Calculated properties

| Compound | System | Method | Remark | Ga 2p XPS binding energy shift vs. the mean over Ga atoms in the defect-free film [eV] |
|---|---|---|---|---|
| a-InGaZnO₄ obtained at a quenching rate of 270 K ps⁻¹ | Ga atom (neighbours O at 1.83, 1.88 and 1.96 Å; H at 1.52 Å; nearest metal In at 3.08 Å; 1.52 Å from the defect) at an O vacancy holding two H (charge 0; as two H on metals; the missing O was bonded to 2 In and 1 Ga; nearest metals Ga at 1.8 Å, In at 2.3 Å, Zn at 2.8 Å, In at 2.9 Å and Zn at 3.5 Å) | HSE06 ΔSCF on r2SCAN geometries | not checked against measurements; a learned potential made the glass; includes a lasting rearrangement of the glass | -0.13 |